Calculated properties

DFT-r2SCAN predicts that ScTaPtZn [P4mm, no. 99] has an enthalpy of formation of -0.48 eV atom⁻¹.